Simulation summary

compound; symmetry; case; functional; remark; result
Y2V2O7 (110) surface; C2/m; 16.0 Å film; DFT (LDA); -; total magnetic moment per atom 0.18 μB per atom
Ti4Pd4Zn; I4/mmm; neutral missing palladium atom, 27-atom cell, from the pure elements; optB88-vdW; doubtful: it includes the strain energy of another functional's geometry; defect formation enthalpy ΔH_f 2.09 eV